Calculated properties

HfGeN2O in Cm; HSE06; calculated widest gap near the Fermi level 3.565 eV; calculated gap between filled and empty levels 3.565 eV
Pb5S2Se3 in Immm; OFR2 (remark: doubtful); hole mass (harmonic mean over directions) 0.141 m_e
Ti6Ir7Al16 in Fm-3m, Pd substitutional on Ir (site 1 of 2), 1 in 7; HSE06; density of states within about 0.4 eV of the Fermi level 0.329 states/eV per atom
(1 0 0) CeRu2P2 surface in I4/mmm, 8.0 Å film; PBEsol; density of states within about 0.2 eV of the Fermi level 1.007 states/eV per atom
BaAl2Po4 in I422; PET-MAD-S 1.6 (machine-learned potential); elastic constant C44 15.91 GPa; Poisson's ratio (Hill average) 0.241; longitudinal speed of sound in a polycrystal 2.510 km/s; transverse speed of sound in a polycrystal 1.465 km/s; elastic Debye temperature 143.0 K
(0 0 1) CaScCuSe3 surface in P2_1/m, 16.9 Å film; r²SCAN; surface energy 0.37 J/m²
TaW2MoAs6 in Cm; MS-PBEl; density of states within about 0.4 eV of the Fermi level 0.408 states/eV per atom
TeSO4 in Ima2; r²SCAN; formation energy -1.12 eV per atom
θ-TaN in P-6m2, As substituting for Ta, 1 in 18; r²SCAN; substitution energy 5.54 eV
ZnN6 in C2; HSE06; lattice constant a 11.17 Å; lattice constant c 7.280 Å; β of the conventional cell 116.2 °
(1 0 0) Ag3SiTe4 surface in I-42m, 6.2 Å film; HSE06 (remark: doubtful: it includes the strain energy of another functional's geometry); surface energy 0.26 J/m²
AgSO4 in I-4; MACE-MPA-0 (machine-learned potential) (remark: doubtful: it relaxed to a cell whose proportions differ from the given one's by over 8%); bulk modulus 16 GPa